Calculated properties

Formula, Case, Functional, Remark, Result
gaseous InF3(NHMe2), name: (dimethylamine)trifluoroindium, binary-encounter-Bethe (BEB) theory on G0W0 levels//ωB97X-D3(BJ), not checked against measurements, "k_ion (Maxwellian electrons, k_BT = 2 eV) 9.6e-17 m³/s; k_ion (Maxwellian electrons, k_BT = 3 eV) 1.2e-15 m³/s; k_ion (Maxwellian electrons, k_BT = 5 eV) 1.2e-14 m³/s; k_ion (Maxwellian electrons, k_BT = 10 eV) 7.8e-14 m³/s"
gaseous GeHI3, name: triiodogermane, binary-encounter-Bethe (BEB) theory on G0W0 levels//ωB97X-D3(BJ), not checked against measurements, "k_ion (Maxwellian electrons, k_BT = 2 eV) 1.1e-15 m³/s; k_ion (Maxwellian electrons, k_BT = 3 eV) 7.7e-15 m³/s; k_ion (Maxwellian electrons, k_BT = 5 eV) 4.3e-14 m³/s; k_ion (Maxwellian electrons, k_BT = 10 eV) 1.9e-13 m³/s"
gaseous MeNO2, name: nitromethane, binary-encounter-Bethe (BEB) theory on Hartree-Fock orbitals with an ωB97M-V threshold, not checked against measurements, "k_ion (Maxwellian electrons, k_BT = 2 eV) 7.6e-17 m³/s; k_ion (Maxwellian electrons, k_BT = 3 eV) 7.6e-16 m³/s; k_ion (Maxwellian electrons, k_BT = 5 eV) 5.9e-15 m³/s; k_ion (Maxwellian electrons, k_BT = 10 eV) 3.7e-14 m³/s"
gaseous MoO(acac)2, name: bis(acetylacetonato)oxomolybdenum, binary-encounter-Bethe (BEB) theory on G0W0 levels//ωB97X-D3(BJ), not checked against measurements, "k_ion (Maxwellian electrons, k_BT = 2 eV) 2e-15 m³/s; k_ion (Maxwellian electrons, k_BT = 3 eV) 1.1e-14 m³/s; k_ion (Maxwellian electrons, k_BT = 5 eV) 5.7e-14 m³/s; k_ion (Maxwellian electrons, k_BT = 10 eV) 2.7e-13 m³/s"
gaseous TaHF3, name: trifluorohydridotantalum, binary-encounter-Bethe (BEB) theory on G0W0 levels//ωB97X-D3(BJ), not checked against measurements, "k_ion (Maxwellian electrons, k_BT = 2 eV) 1.8e-16 m³/s; k_ion (Maxwellian electrons, k_BT = 3 eV) 1.3e-15 m³/s; k_ion (Maxwellian electrons, k_BT = 5 eV) 8.4e-15 m³/s; k_ion (Maxwellian electrons, k_BT = 10 eV) 4.7e-14 m³/s"
gaseous Ni(dmamp), name: (1-dimethylamino-2-methyl-2-propoxo)nickel, binary-encounter-Bethe (BEB) theory on Hartree-Fock orbitals with an ωB97M-V threshold, "not checked against measurements; Hartree-Fock's electronic state differs from DFT's, so it's rougher", "k_ion (Maxwellian electrons, k_BT = 2 eV) 1.8e-15 m³/s; k_ion (Maxwellian electrons, k_BT = 3 eV) 8.1e-15 m³/s; k_ion (Maxwellian electrons, k_BT = 5 eV) 3.6e-14 m³/s; k_ion (Maxwellian electrons, k_BT = 10 eV) 1.6e-13 m³/s"
gaseous VBr4, name: vanadium tetrabromide, binary-encounter-Bethe (BEB) theory on G0W0 levels//ωB97X-D3(BJ), not checked against measurements, "k_ion (Maxwellian electrons, k_BT = 2 eV) 5.9e-16 m³/s; k_ion (Maxwellian electrons, k_BT = 3 eV) 5.1e-15 m³/s; k_ion (Maxwellian electrons, k_BT = 5 eV) 3.3e-14 m³/s; k_ion (Maxwellian electrons, k_BT = 10 eV) 1.6e-13 m³/s"
gaseous MoH, name: molybdenum monohydride, binary-encounter-Bethe (BEB) theory on G0W0 levels//ωB97X-D3(BJ), not checked against measurements, "k_ion (Maxwellian electrons, k_BT = 2 eV) 9.4e-16 m³/s; k_ion (Maxwellian electrons, k_BT = 3 eV) 5.1e-15 m³/s; k_ion (Maxwellian electrons, k_BT = 5 eV) 2.2e-14 m³/s; k_ion (Maxwellian electrons, k_BT = 10 eV) 8e-14 m³/s"
gaseous pyrimidine, -, binary-encounter-Bethe (BEB) theory on G0W0 levels//ωB97X-D3(BJ), not checked against measurements, "k_ion (Maxwellian electrons, k_BT = 2 eV) 2.6e-16 m³/s; k_ion (Maxwellian electrons, k_BT = 3 eV) 2.2e-15 m³/s; k_ion (Maxwellian electrons, k_BT = 5 eV) 1.5e-14 m³/s; k_ion (Maxwellian electrons, k_BT = 10 eV) 8e-14 m³/s"
gaseous CHCl, name: chloromethylene, binary-encounter-Bethe (BEB) theory on G0W0 levels//ωB97X-D3(BJ), not checked against measurements; a ground state's spin is unsure, "k_ion (Maxwellian electrons, k_BT = 2 eV) 1.5e-16 m³/s; k_ion (Maxwellian electrons, k_BT = 3 eV) 1.2e-15 m³/s; k_ion (Maxwellian electrons, k_BT = 5 eV) 7.8e-15 m³/s; k_ion (Maxwellian electrons, k_BT = 10 eV) 4.1e-14 m³/s"
gaseous Co(EtCp), name: (ethylcyclopentadienyl)cobalt, binary-encounter-Bethe (BEB) theory on Hartree-Fock orbitals with an ωB97M-V threshold, not checked against measurements, "k_ion (Maxwellian electrons, k_BT = 2 eV) 1.3e-15 m³/s"
gaseous HfPh(OMe)3, name: trimethoxo(phenyl)hafnium, binary-encounter-Bethe (BEB) theory on G0W0 levels//ωB97X-D3(BJ), not checked against measurements, "k_ion (Maxwellian electrons, k_BT = 2 eV) 1.2e-15 m³/s; k_ion (Maxwellian electrons, k_BT = 3 eV) 8.4e-15 m³/s; k_ion (Maxwellian electrons, k_BT = 5 eV) 5e-14 m³/s; k_ion (Maxwellian electrons, k_BT = 10 eV) 2.4e-13 m³/s"
gaseous GaMe2(NiPr2), name: (diisopropylamido)dimethylgallium, binary-encounter-Bethe (BEB) theory on G0W0 levels//ωB97X-D3(BJ), not checked against measurements, "k_ion (Maxwellian electrons, k_BT = 2 eV) 8.3e-16 m³/s; k_ion (Maxwellian electrons, k_BT = 3 eV) 6.3e-15 m³/s; k_ion (Maxwellian electrons, k_BT = 5 eV) 4e-14 m³/s; k_ion (Maxwellian electrons, k_BT = 10 eV) 2.1e-13 m³/s"
gaseous CoCp(CO)(CNMe), name: carbonyl(cyclopentadienyl)(methyl isocyanide)cobalt, binary-encounter-Bethe (BEB) theory on Hartree-Fock orbitals with an ωB97M-V threshold, not checked against measurements; its ionization threshold is unsure, "k_ion (Maxwellian electrons, k_BT = 2 eV) 1.3e-15 m³/s; k_ion (Maxwellian electrons, k_BT = 3 eV) 6.3e-15 m³/s; k_ion (Maxwellian electrons, k_BT = 5 eV) 3.1e-14 m³/s; k_ion (Maxwellian electrons, k_BT = 10 eV) 1.5e-13 m³/s"